Calculated properties

underdense amorphous InGaZnO₄ of density 5.53 g/cm³, Ga atom (bonded to 4 O; 3.95 Å from the defect) at an O vacancy holding one H (charge +1; as H on metal; the missing O was bonded to 1 Ga and 3 Zn; nearest metals Ga at 1.9 Å, Zn at 2.1 Å, Zn at 2.7 Å, Zn at 3.3 Å and Zn at 3.4 Å) by HSE06 on r2SCAN geometries (remark: such values missed their lab check; a learned potential made the glass) → ⁷¹Ga quadrupole coupling C_Q (eQV_zz/h) 24.7 MHz
a-InGaO (In:Ga = 3:1), Ga atom (bonded to 4 O at 1.82 to 1.86 Å) (the lower in coupling of 2 such), defect-free, melt-quenched sample 4 by r2SCAN with semicore states (remark: such values missed their lab check; a learned potential made the glass) → ⁷¹Ga quadrupole coupling C_Q (eQV_zz/h) 9.9 MHz